Computed values

When adsorbed CH2CHCCH on Mo(111) is calculated with detailed balance with unit sticking on RPBE//rev-vdW-DF2 (remark: the same calculation in rev-vdW-DF2 missed its lab check on binding energies), the log10 of the desorption rate constant in s⁻¹ (200 °C) is -10.0, the log10 of the desorption rate constant in s⁻¹ (300 °C) is -4.9 and the log10 of the desorption rate constant in s⁻¹ (400 °C) is -1.4.
When AlH(CH3)Cl on the Al-terminated (001) surface of θ-phase CuAl2 is calculated with detailed balance with unit sticking on RPBE//rev-vdW-DF2 (remark: the same calculation in rev-vdW-DF2 missed its lab check on binding energies), the log10 of the desorption rate constant in s⁻¹ (200 °C) is 5.7, the log10 of the desorption rate constant in s⁻¹ (300 °C) is 7.7 and the log10 of the desorption rate constant in s⁻¹ (400 °C) is 9.1.
We ran detailed balance with unit sticking on optB88-vdW//rev-vdW-DF2 on Cl adatom on Ir(111) (remark: the same calculation in rev-vdW-DF2 missed its lab check on binding energies) and found that its log10 of the desorption rate constant in s⁻¹ (200 °C) is -18.4, its log10 of the desorption rate constant in s⁻¹ (300 °C) is -12.7 and its log10 of the desorption rate constant in s⁻¹ (400 °C) is -8.7.
When adsorbed N(CH3)3 on Co(0001) is calculated with detailed balance with unit sticking on rev-vdW-DF2 (remark: this method missed its lab check on binding energies), the log10 of the desorption rate constant in s⁻¹ (200 °C) is 6.8, the log10 of the desorption rate constant in s⁻¹ (300 °C) is 8.5 and the log10 of the desorption rate constant in s⁻¹ (400 °C) is 9.6.